Calculations on K₂NiAs₂ (Cmcm, orthorhombic) with r2SCAN+rVV10 yield a net magnetic moment μ of 0.00 μ_B/atom.
With DFT-r2SCAN, we obtain for LiCaInF₆ (P-31c, trigonal) a net magnetic moment μ of 0.00 μ_B/atom.
Calculations on Li₆Mn₂O₅ (Immm, orthorhombic) with DFT-r2SCAN yield a net magnetic moment μ of 0.00 μ_B/atom.
With DFT-r2SCAN, we obtain for B₆P (boron subphosphide) (R-3m, rhombohedral) a net magnetic moment μ of 0.00 μ_B/atom.
With r2SCAN+D4, we obtain for Ag₂CO₃ (silver carbonate) (P2₁/m, monoclinic) a net magnetic moment μ of 0.00 μ_B/atom.
With DFT-PBE, we obtain for NaYF₄ (sodium yttrium fluoride) (P1, triclinic) a net magnetic moment μ of 0.00 μ_B/atom.
Calculations on BiSe (I-4) with r2SCAN+rVV10 yield a net magnetic moment μ of 0.00 μ_B/atom.
With r2SCAN+U, we obtain for Li2WTcO6 (Pc) a net magnetic moment μ of 0.00 μ_B/atom.